## low quartz (SiO2), S–As complex (S_O–As_Si), ground-state configuration in each charge state
HSE06 results
remark: the supercell may bias an open shell's anisotropy; not checked against measurements
change in formation energy at a hydrostatic volume change of -1.5% (charge 0): 96 meV
change in formation energy at a hydrostatic volume change of +1.5% (charge 0): -92 meV
change in formation energy at -2% biaxial strain in the (001) plane (charge 0): 202 meV
change in formation energy at +2% biaxial strain in the (001) plane (charge 0): -190 meV
change in formation energy at -1% strain under uniaxial stress along [100] in the most favourable orientation (charge 0): 43 meV
change in formation energy at +1% strain under uniaxial stress along [100] in the most favourable orientation (charge 0): -59 meV

## diamond-cubic Ge (space group Fd-3m), In on Ge's site next to N on Ge's site, in its lowest form at each charge
HSE06 results
change in formation energy at a hydrostatic volume change of -1.5% (charge 0): -115 meV
change in formation energy at a hydrostatic volume change of +1.5% (charge 0): 109 meV
change in formation energy at -2% biaxial strain in the (001) plane in the most favourable orientation (charge 0): -220 meV
change in formation energy at +2% biaxial strain in the (001) plane in the most favourable orientation (charge 0): 171 meV
change in formation energy at -1% strain under uniaxial stress along [110] in the most favourable orientation (charge 0): -55 meV
change in formation energy at +1% strain under uniaxial stress along [110] in the most favourable orientation (charge 0): 40 meV

## ferroelectric orthorhombic HfO2, N–C complex (N_O–C_O), ground-state configuration in each charge state
HSE06 results
remark: not checked against measurements
change in formation energy at a hydrostatic volume change of -1.5% (charge +1, Fermi level at the valence band top): 104 meV
change in formation energy at a hydrostatic volume change of +1.5% (charge +1, Fermi level at the valence band top): -116 meV
change in formation energy at -2% biaxial strain in the (001) plane (charge +1, Fermi level at the valence band top): 601 meV
change in formation energy at +2% biaxial strain in the (001) plane (charge +1, Fermi level at the valence band top): -612 meV
change in formation energy at -1% strain under uniaxial stress along [100] (charge +1, Fermi level at the valence band top): 135 meV
change in formation energy at +1% strain under uniaxial stress along [100] (charge +1, Fermi level at the valence band top): -141 meV

## 4H-SiC (space group P63mc, hexagonal), N–Cl complex (N_C–Cl_C), ground-state configuration in each charge state
HSE06 results
remark: not checked against measurements
change in formation energy at a hydrostatic volume change of -1.5% (charge +2, Fermi level at the valence band top): 253 meV
change in formation energy at a hydrostatic volume change of +1.5% (charge +2, Fermi level at the valence band top): -249 meV
change in formation energy at -2% biaxial strain in the (001) plane (charge +2, Fermi level at the valence band top): 754 meV
change in formation energy at +2% biaxial strain in the (001) plane (charge +2, Fermi level at the valence band top): -459 meV
change in formation energy at -1% strain under uniaxial stress along [100] in the most favourable orientation (charge +2, Fermi level at the valence band top): 170 meV
change in formation energy at +1% strain under uniaxial stress along [100] in the most favourable orientation (charge +2, Fermi level at the valence band top): -195 meV